Neutral N_i in PdNb8 (I4/mmm) (27-atom cell) was studied in r²SCAN, where its largest shift of a host atom equals 0.429 Å.
Within mBEEF, Pb_Mo in tetragonal MoGe2 (6.25% Pb) is found to have a density of states within about 0.4 eV of the Fermi level of 0.296 states/eV per atom.
The (100) surface of InCu4Au4 (I4/m) (8.0 Å film) was studied in HSE (remark: doubtful: it includes the strain energy of another functional's geometry), where its surface energy equals 0.90 J/m².
Sn_Pt in L12 Pt3Mn (Pm-3m) (1 in 24) was studied in HSE12, where its density of states within about 0.4 eV of the Fermi level equals 0.359 states/eV per atom, its spin polarisation near the Fermi level equals 2.75 %, its net spin moment of the cell equals 41.87 μB and its largest spin moment on one atom equals 4.402 μB.
The (10-11) surface of Zn4Cu2Mg (R-3m) (10.8 Å film) was studied in GGA-PBEsol (remark: doubtful: the cells may differ in a second way, such as a distortion that only some of them made, so their differences needn't come from the stated change), where its work function equals 4.28 eV.
A (100) film of CaPtAl (about 7 Å thick) was studied in GGA-PBEsol, where its lattice constant a equals 4.282 Å, its lattice constant b equals 7.730 Å, its mean distance to the nearest neighbour equals 2.619 Å and its height between the outermost atoms equals 5.999 Å.
Within PET-OMat-S+D3(BJ) (machine-learned potential), Sr2Sc2Ag2TeSe5 (Cm) is found to have a shear modulus (Hill average) of 27.38 GPa, a Young's modulus (Hill average) of 69.85 GPa, a highest zone-centre vibration of the computed cell of 231.3 cm⁻¹, an energy of mixing from SrScAgTe3 and SrScAgSe3 in the Cmcm structure of 0.107 meV/atom, a Poisson's ratio (Hill average) of 0.276 and a longitudinal speed of sound in a polycrystal of 3.904 km/s.
VHf3CN3 (Amm2) was studied in r²SCAN, where its lattice constant a equals 3.176 Å, its lattice constant b equals 9.004 Å and its lattice constant c equals 6.320 Å.
Within DFT-LDA, neutral Vac_Al (site 3 of 4) in Al8Mg3Ca (P3m1) (36-atom cell) is found to have a density of states within about 0.4 eV of the Fermi level of 0.432 states/eV per atom.
Within SevenNet-l3i5 (machine-learned potential), Sn2CaK2S4 (C2/m) is found to have a volume of 32.2 Å³ per atom.
Measurements on Ga0.6In0.4Sb (alloy, F-43m) find a band gap of 0.4 eV (polycrystal, 300 K, electrical and optical). Within r²SCAN, Ga3In2Sb5 (I-4m2) (remark: doubtful: the gap is so narrow that the bands may be crossed or inverted) is found to have a calculated smallest direct gap of 0.120 eV.
Cd substituting for Pt in fluorite-type PtSn2 (Fm-3m) (1 in 8) was studied in rev-vdW-DF2 (remark: doubtful), where its density of states within about 0.4 eV of the Fermi level equals 0.447 states/eV per atom.